Computed values

compound; symmetry; system; expt.; theory; remark; result
AgAu2(010) surface; Immm, orthorhombic; 10.2 Å thick film; -; EAM (force field); -; surface energy γ 1.03 J/m2
MgCd3S2Te2(11-20) surface; R3m, rhombohedral; 10.8 Å thick film; -; r2SCAN; doubtful: it includes the strain energy of another functional's geometry; surface energy γ 0.29 J/m2
CuO(101) surface; P42/mmc, tetragonal; 5.0 Å thick film; -; PBEsol; -; surface energy γ 0.60 J/m2
MgHg2; -; slab model of the (001) surface, film thickness ~14 Å, plane indexed on the ordered lattice; -; revPBE; -; work function 3.90 eV
TiAl2(100) surface; Cmmm, orthorhombic; 3.9 Å thick film; -; r²SCAN+D3(BJ)-ATM; -; work function 4.22 eV
chalcopyrite AgGaS2; I-42d, tetragonal; neutral V_Ga, cell size N_atoms = 32; undoped AgGaS2 (chalcopyrite, I-42d): band gap = 2.75 eV; PBE; -; "theoretical largest energy gap near the Fermi level 1.064 eV; theoretical energy separation between the highest filled and lowest empty states 0.000 eV"
Hf3C2N(110) surface; I4/mmm, tetragonal; 9.1 Å thick film; -; PBEsol; -; "nearest-neighbor distance averaged over all atoms 2.214 angstrom; slab thickness d between the centres of the outermost atoms 6.946 angstrom; minimum interatomic distance 2.123 angstrom"
WC-type NbN(11-20) surface; -; 4.4 Å thick film; -; r2SCAN; -; D(E) averaged from about 0.2 eV below to about 0.2 eV above E_F 0.790 states/eV per atom